| compound | space group | case | experiment | method | remark | elastic Debye temperature [K] |
|---|---|---|---|---|---|---|
| orthorhombic YSc₂Sn₄ | Immm | - | - | PBEsol | - | 180.7 |
| ZrBi2Sb | Cmc21 | - | - | r2SCAN | - | 217.8 |
| CrCu4 | P-1 | - | - | PET-OMat-S (machine-learned potential) | not the ground state | 361.7 |
| monoclinic MoIrNi | P2₁/m | - | - | PBEsol | - | 417.4 |
| Sc4As3S | Cmmm | - | - | PBEsol | - | 450.4 |
| BaSrZn2 | R3m | - | - | PBEsol | - | 137.9 |
| Hf5C4N | Immm | - | - | PBEsol | - | 562.9 |
| monoclinic ordered Ga₀.₅Al₀.₅As | C2/m | - | - | SG4 | - | 335.1 |
| Hg3Zn4Te7 | Cm | - | - | PBEsol | - | 178.6 |
| orthorhombic V₁₁Ir | Immm | - | - | r2SCAN | - | 392.7 |
| PbTe | Cmcm | - | PbTe (rock salt, Fm-3m): Debye temperature = 130 K (300 K) | r2SCAN | - | 167.5 |
| monoclinic Na₂AuGaF₆ | C2/m | fixed Ag₂AuGaF₆ cell | - | PBEsol | - | 240.8 |
| rhombohedral Ti₂PtNiGe₂ | R3m | - | - | PBEsol | - | 386.1 |
| orthorhombic Ag₄Cl₂IBr | Ama2 | - | - | PET-MAD-S 1.6 (machine-learned potential) | - | 93.85 |
| tetragonal Hf₂MoPt | P4/mmm | - | - | r2SCAN | - | 273.2 |
| CSi7 | P-4m2 | - | - | PBEsol | - | 655.1 |
| TiGe3 | Cmcm | - | - | r2SCAN | - | 409.6 |
| orthorhombic B₅N₃PAs | Imm2 | - | - | PET-MAD-S 1.6 (machine-learned potential) | - | 1096 |
| monoclinic Ba₃Sr₃Pb₂SbGe₃ | C2 | - | - | r2SCAN | - | 193.3 |
| RbAlAsH | P63mc | - | - | r2SCAN | - | 313.3 |
| ZnAl4As4Se | R3m | - | - | PBEsol | - | 355.8 |
| trigonal InGeO₃ | P3̄1m | - | - | PBEsol | - | 388.4 |
| tetragonal LaPbO₂Br | I4mm | - | - | r2SCAN | - | 209.8 |
| Ta2V | I4/mmm | - | - | HSE12 | - | 192.2 |